Within HSE06 hybrid DFT, the Zn3HgS3Se(11-20) surface [R3m] (t_film = 7.8 Å) is found to have a calculated band gap of 2.63 eV.
scandium vanadate [P2/c] was studied in MS1 (remark: doubtful: it includes the strain energy of another functional's geometry), where its formation energy equals -2.96 eV per atom.
AgLi2Y2La [I4mm] was studied in r2SCAN meta-GGA, where its formation energy equals -0.04 eV per atom.
V substituting for Ti in Sr3Ti2RuO9 [Cmmm] (1 in 4) was studied in MS1 (remark: doubtful: it includes the strain energy of another functional's geometry), where its substitution energy equals 1.92 eV.
Within HSEsol, the hexagonal cesium vanadium trichloride(11-20) surface (t_film = 7.2 Å) (remark: not the ground state) is found to have a magnetic moment of 0.60 μB per atom.
Na2OsRuF12 [C2] was studied in HSE06 hybrid DFT, where its largest spin moment on one atom equals 2.349 μB.
Within HSE12, F_{O} (next to 1 Cr) in In2CrSbO8 [Cmmm] (1-in-16 replacement) is found to have a calculated gap between filled and empty levels of 1.992 eV, a net spin moment of the cell of 3 μB and a largest spin moment on one atom of 2.062 μB.
A neutral Pt vacancy (10-fold site) in YPt5As [P4/mmm] (28-atom cell) was studied in HSE06 hybrid DFT, where its density of states within about 0.4 eV of the Fermi level equals 0.221 states/eV per atom.